First-principles data

We ran r²SCAN on an Au_{i} center in α-quartz SiO2 (P3_221) and found that its Q_Bader(Au), q = +2 is 0.99 e, its Q_Bader(Au), q = +1 is 0.54 e and its Q_Bader(Au), q = -1 is -0.64 e. We ran r²SCAN on Au on Cu's site in Cu2O (Pn-3m) and found that its Q_Bader(Au), q = 0 is 0.24 e. When an Au_{i} center in B-Ta2O5 is calculated with r²SCAN, the Q_Bader(Au), q = +5 is 1.71 e, the Q_Bader(Au), q = +3 is 1.21 e and the Q_Bader(Au), q = +1 is 0.52 e.